At the r2SCAN meta-GGA level, an O vacancy with added NH near the interface of amorphous HfO2 on amorphous In2O3 (5.4 Å into the amorphous HfO2 from interface 1) (remark: one site in one model; a metastable level in HSE06; the passivant doesn't stay bonded at the defect; includes a wider rearrangement of the stack; the same calculation in HSE06 missed its lab check) shows a transition level above valence band of amorphous In2O3 (+4/+3) of 0.70 eV.